DFT results

Na₃CuTa₂Sb₂O₁₂ (space group P4₂/n) by r2SCAN => volume 11.3 Å³ per atom